We ran r2SCAN+rVV10 shifted to the HSE06 gap on Ba$_{2}$Cu$_{2}$ZrSe$_{5}$ (C2/m, monoclinic) and found that its RI (long-wavelength limit) is 2.96, its high-frequency dielectric constant ε$_{∞}$ is 8.76, its index of refraction at 589 nm is 3.63, its optical birefringence (λ → ∞) is 0.380, its birefringence at a wavelength of 589 nm is 1.349 and its E$_{onset}$ (direct absorption, α = 1/μm) is 0.92 eV.

When K$_{2}$PbCdCl$_{6}$ (P4mm, tetragonal) is calculated with r2SCAN+rVV10 shifted to the HSE06 gap, the RI (long-wavelength limit) is 1.79, the high-frequency dielectric constant ε$_{∞}$ is 3.20, the index of refraction at 589 nm is 1.84, the optical birefringence (λ → ∞) is 0.019, the birefringence at a wavelength of 589 nm is 0.031 and the V$_{d}$ is 19.